According to PBEsol, C14 ScFe2 (P63/mmc) (spins ferromagnetic) has an average DOS within approximately ±0.4 eV of the Fermi level of 0.951 states/eV per atom, a spin polarisation near the Fermi level of 2.87 % and a largest atomic spin magnetic moment of 1.474 μB. According to PBEsol, CuCo$_5$S$_8$ (F$\bar{4}$3m, no. 216) has an average DOS within approximately ±0.4 eV of the Fermi level of 0.560 states/eV per atom. At the PBE level, NbWCr$_2$N$_2$ (P4/nmm, no. 129) (ordered, space group P4/nmm, 0% unlike pairs) shows an average DOS within approximately ±0.4 eV of the Fermi level of 0.470 states/eV per atom and an energy difference ΔE with respect to the P4/nmm arrangement having 50% dissimilar-atom pairs of 0.646 meV per atom. According to PBEsol, alpha-Ti$_3$C$_2$Si (+0.5% [1$\bar{1}$00] uniaxial strain) has an average DOS within approximately ±0.4 eV of the Fermi level of 0.303 states/eV per atom, an E(ε) − E(0) of 0.289 meV per atom and an applied uniaxial stress (σ > 0 for tension) of 1.734 GPa.